Computed values

amorphous HfO2 with 6.7 OH/nm², reaction C6H6O3P* + H* → PhPO3H2 at a full inhibitor layer of phenylphosphonic acid (bound by PhPO3H2 + OH* → PC6H5O3* + H* + H2O; 3.3 per nm²), 1.19 nm² periodic slab model by transition-state theory on ωB97M-V//r2SCAN+rVV10 (remark: r2SCAN+rVV10 missed its lab check on layers' densities and losses; no saddle was found; one patch of a glass that a learned potential made; the loss may only thin the layer; with estimated vibrations) => log10 of the site-normalised net rate (s⁻¹) at 150 °C, parallel reactions not considered -35.0, log10 of the site-normalised net rate (s⁻¹) at 250 °C, parallel reactions not considered -24.8, log10 of the site-normalised net rate (s⁻¹) at 350 °C, parallel reactions not considered -18.0, log10 of the site-normalised net rate (s⁻¹) at 450 °C, parallel reactions not considered -13.0
clean ruthenium (0001) surface, reaction [C3H4F3S]* + HfCl4 → Cl* + [C3H4F3S]HfCl3 at a full inhibitor layer of CF3C2H4SH (bound by CF3C2H4SH → C3H4SF3* + ½ H2; 5.7 per nm²), in-plane cell area 1.57 nm², pressure of the gas 10 Pa by transition-state theory on r2SCAN+rVV10 (remark: not checked against measurements; an inhibitor lifts off the surface, over an unknown barrier; from a constrained structure, not a true saddle; includes a rearrangement of the surface; the top may be a constrained point on the way into the layer; with estimated vibrations) => log10 of the site-normalised net rate (s⁻¹) at 150 °C, parallel reactions not considered -24.1, log10 of the site-normalised net rate (s⁻¹) at 250 °C, parallel reactions not considered -19.6, log10 of the site-normalised net rate (s⁻¹) at 350 °C, parallel reactions not considered -16.4
amorphous SiO2 with 4.1 OH/nm², reaction O-H* + Ru(EtCp)2 → O-Ru(EtCp)* + EtCpH (Ru(EtCp)2 = bis(ethylcyclopentadienyl)ruthenium) at a full inhibitor layer of 1,3-dimethylimidazol-2-ylidene (bound by IMe + H* → C5H9N2*; 0.7 per nm²), in-plane cell area 1.45 nm², pressure of the gas 10 Pa by transition-state theory on HSE06-D3(BJ)//r2SCAN+rVV10 (remark: not checked against measurements; one patch of a glass that a learned potential made; the product can fall back, so it assumes a further step that takes 1 s; the slab has a lower form; with estimated vibrations) => log10 of the site-normalised net rate (s⁻¹) at 150 °C, parallel reactions not considered -18.9, log10 of the site-normalised net rate (s⁻¹) at 250 °C, parallel reactions not considered -14.9, log10 of the site-normalised net rate (s⁻¹) at 350 °C, parallel reactions not considered -12.9
bare Cu(111), reaction Si2Cl6 → Si(SiCl3)Cl2* + Cl* at a full inhibitor layer of aniline (bound by aniline → C6H6N* + ½ H2; 5.4 per nm²), less one molecule per cell,, 1.48 nm² cell, gas at 10 Pa by transition-state theory on rev-vdW-DF2//r2SCAN+rVV10 (remark: not checked against measurements; the product can fall back, so it assumes a further step that takes 1 s; with estimated vibrations) => log10 of the site-normalised net rate (s⁻¹) at 250 °C, parallel reactions not considered -16.0, log10 of the site-normalised net rate (s⁻¹) at 400 °C, parallel reactions not considered -12.4, log10 of the site-normalised net rate (s⁻¹) at 550 °C, parallel reactions not considered -10.9